According to r²SCAN, O-deficient site (V_O) with added H close to the a-Al2O3/a-InGaZn4O7 interface (2.2 Å from interface 1 on the amorphous InGaZn4O7 side) (remark: one site in one model; shallow levels aren't counted; the passivant doesn't stay bonded at the defect; includes a wider rearrangement of the stack; its depth differs with its charge) has a stable charge state q at E_F = E_V (amorphous InGaZn4O7) of 3 e and a defect charge state with the Fermi level at the conduction band edge of amorphous InGaZn4O7 of 1 e.

At the HISS level, V_O with NH added, near the amorphous HfO2/amorphous InGaZn4O7 interface (0.6 Å from interface 1 on the amorphous InGaZn4O7 side) (remark: one site in one model; shallow levels aren't counted; the passivant doesn't stay bonded at the defect; includes a wider rearrangement of the stack) shows a stable charge state q at E_F = E_V (amorphous InGaZn4O7) of 4 e and a defect charge state with the Fermi level at the conduction band edge of amorphous InGaZn4O7 of 0.00 e.